Calculated properties

compound; case; functional; remark; result
gaseous Ge(OH)(dmap); name: (1-dimethylamino-2-propoxo)(hydroxo)germanium; B2GP-PLYP-D3(BJ)//ωB97X-D3(BJ); "not checked against measurements; the ion is at best metastable"; anion VDE (rearranged anion structure) 0.67 eV
gaseous SiHF2Cl; name: chlorodifluorosilane; B2GP-PLYP-D3(BJ)//ωB97X-D3(BJ); "not checked against measurements; the ion is at best metastable"; anion VDE 2.37 eV
gaseous CHClI2; name: chlorodiiodomethane; B2GP-PLYP-D3(BJ)//ωB97X-D3(BJ); "not checked against measurements; not a one-electron transition, so may not be a spectrum's first strong band"; vertical detachment energy of the anion (weakly bound fragments) 3.36 eV
gaseous AlF3(PMe3); name: trifluoro(trimethylphosphine)aluminium; B2GP-PLYP-D3(BJ)//ωB97X-D3(BJ); "not checked against measurements; the ion is at best metastable"; vertical detachment energy of the anion (weakly bound fragments) 2.44 eV
gaseous S3; name: trisulfur; CCSD(T)//ωB97X-D3(BJ); not checked against measurements; anion VDE 2.55 eV
gaseous Mo(PF3)2; name: bis(trifluorophosphine)molybdenum; r2SCAN-D4//ωB97X-D3(BJ); not checked against measurements; anion VDE 2.08 eV
gaseous PbS2; name: lead disulfide; ωB97M-V//ωB97X-D3(BJ); "not checked against measurements; spin-contaminated"; anion VDE 3.23 eV
gaseous HfF(NH2); name: amidofluorohafnium; r2SCAN-D4//ωB97X-D3(BJ); not checked against measurements; anion VDE 0.64 eV
gaseous Ti(SH)2; name: bis(sulfanyl)titanium; PBE0-D3(BJ)//ωB97X-D3(BJ); "not checked against measurements; a ground state's spin is unsure; not a one-electron transition, so may not be a spectrum's first strong band"; anion VDE 1.23 eV
gaseous Ti(OEt); name: ethoxotitanium; ωB97M-V//ωB97X-D3(BJ); not checked against measurements; anion VDE 0.84 eV
gaseous SiF4(NHMe2); name: (dimethylamine)tetrafluorosilicon; ωB97M-V//ωB97X-D3(BJ); "not checked against measurements; the ion is at best metastable"; vertical detachment energy of the anion (weakly bound fragments) 2.54 eV
gaseous Mo(NtBu)(NMe2)2; name: (tert-butylimido)bis(dimethylamido)molybdenum; B2GP-PLYP-D3(BJ)//ωB97X-D3(BJ); "not checked against measurements; spin-contaminated"; anion VDE 0.77 eV
gaseous IrOI; name: iodooxoiridium; CCSD(T)//ωB97X-D3(BJ); "not checked against measurements; a ground state's spin is unsure; spin-contaminated; probably a little low, as the bonds to iodine come out too short"; anion VDE 2.68 eV
gaseous CoCp(CO)(PH3); name: carbonyl(cyclopentadienyl)(phosphine)cobalt; B2GP-PLYP-D3(BJ)//ωB97X-D3(BJ); not checked against measurements; anion VDE 1.04 eV
gaseous RuHF3; name: trifluorohydridoruthenium; ωB97M-V//ωB97X-D3(BJ); not checked against measurements; anion VDE 4.19 eV
gaseous WF(NH2); name: amidofluorotungsten; PBE0-D3(BJ)//ωB97X-D3(BJ); not checked against measurements; anion VDE 0.99 eV
gaseous SiCl2(NMe2)2; name: dichlorobis(dimethylamino)silane; B2GP-PLYP-D3(BJ)//ωB97X-D3(BJ); "not checked against measurements; the ion is at best metastable"; anion VDE 1.92 eV
gaseous CHF2Br; name: bromodifluoromethane; PBE0-D3(BJ)//ωB97X-D3(BJ); "not checked against measurements; not a one-electron transition, so may not be a spectrum's first strong band"; vertical detachment energy of the anion (weakly bound fragments) 3.63 eV
gaseous Zr(NMe2)(OH); name: (dimethylamido)(hydroxo)zirconium; r2SCAN-D4//ωB97X-D3(BJ); not checked against measurements; anion VDE 0.37 eV
gaseous Zr(NH2)2; name: diamidozirconium; B2GP-PLYP-D3(BJ)//ωB97X-D3(BJ); "not checked against measurements; spin-contaminated"; anion VDE 0.52 eV
gaseous TaHF; name: fluorohydridotantalum; ωB97M-V//ωB97X-D3(BJ); not checked against measurements; anion VDE 1.28 eV
gaseous CF3CF=CH2; name: 2,3,3,3-tetrafluoropropene; ωB97M-V//ωB97X-D3(BJ); "not checked against measurements; the ion is at best metastable"; anion VDE 0.58 eV
gaseous Zr(NEt2)2; name: bis(diethylamido)zirconium; ωB97M-V//ωB97X-D3(BJ); not checked against measurements; anion VDE 0.48 eV
gaseous IrCp(OH2); name: aqua(cyclopentadienyl)iridium; ωB97M-V//ωB97X-D3(BJ); not checked against measurements; vertical detachment energy of the anion (weakly bound fragments) 1.47 eV
gaseous SiF4(thf); name: tetrafluoro(tetrahydrofuran)silicon; r2SCAN-D4//ωB97X-D3(BJ); "not checked against measurements; the ion is at best metastable"; vertical detachment energy of the anion (weakly bound fragments) 2.67 eV
gaseous ReS; name: rhenium monosulfide; r2SCAN-D4//ωB97X-D3(BJ); "not checked against measurements; includes a large, rough spin-orbit shift"; anion VDE 1.81 eV
gaseous RhO2; name: rhodium dioxide; ωB97M-V//ωB97X-D3(BJ); "not checked against measurements; the double hybrid and the other functionals disagree"; anion VDE 2.80 eV
gaseous AlF3(OMe2); name: (dimethyl ether)trifluoroaluminium; ωB97M-V//ωB97X-D3(BJ); "not checked against measurements; the ion is at best metastable"; vertical detachment energy of the anion (weakly bound fragments) 2.27 eV
gaseous Fe(CO)4; name: tetracarbonyliron; ωB97M-V//ωB97X-D3(BJ); not checked against measurements; anion VDE 2.63 eV
gaseous Mo(NtBu)(NH2)2; name: diamido(tert-butylimido)molybdenum; ωB97M-V//ωB97X-D3(BJ); not checked against measurements; anion VDE 0.80 eV
gaseous Ir(CO)(NO); name: carbonyl(nitrosyl)iridium; ωB97M-V//ωB97X-D3(BJ); "not checked against measurements; spin-contaminated"; anion VDE 1.90 eV
gaseous CF3OCF=CF2; name: perfluoro(methyl vinyl ether); ωB97M-V//ωB97X-D3(BJ); "not checked against measurements; spin-contaminated"; anion VDE 2.33 eV